SrRhGe₃ (space group #107), at a pressure of 10 GPa by HSE => cell volume per atom 18 Å³/atom
TiNiSi₄ (space group #12) by LDA => electronic density of states near the Fermi level (within about 0.4 eV) 0.357 states/eV per atom
Sc₄InC₂S (space group #187) by LDA => electronic density of states near the Fermi level (within about 0.2 eV) 0.372 states/eV per atom
Ba₂ZnH₆ (space group #164), under biaxial strain of +2.4% in the (0001) plane by PET-MAD-S 1.6+D3(BJ) (machine-learned potential) => cell volume per atom 13 Å³/atom
KYO₂ (space group #194) by r2SCAN+D3(BJ)-ATM => formation enthalpy -3.1 eV per atom
ZnAl₄As₄S (space group #160), under biaxial strain of +1.6% in the (0001) plane by HISS => calculated energy gap 2.5 eV
CrNi₂Ag (space group #123), at a pressure of 2.5 GPa by GGA-PBEsol => lowest zone-center optical phonon frequency (negative if imaginary) 109.0 cm-1
Co7Cu (space group Fm-3m) by PBEsol+SOC => magnetic moment 1.4 Bohr magnetons per atom